DFT results

compound	symmetry	functional	shear modulus μ [GPa]	modulus of elasticity in tension [GPa]	Poisson's ratio σ	D_calc [g/cm³]	bulk modulus of elasticity [GPa]	universal elastic anisotropy (A_U)
Sc6Mg23	Fm-3m	r2SCAN meta-GGA	23.3	59.3	0.27	2.04	43.7	0.95
Ga₄La₃Si₆	P-3m1	r2SCAN meta-GGA	25.2	67.9	0.35	5.08	74.7	2.4
ZnPd₂MgSc₄	R-3m	r2SCAN meta-GGA	32.3	86.6	0.34	5.27	89.8	0.17
La₆N₅S	C2/m	r2SCAN meta-GGA	58.8	151	0.29	6.55	118	0.09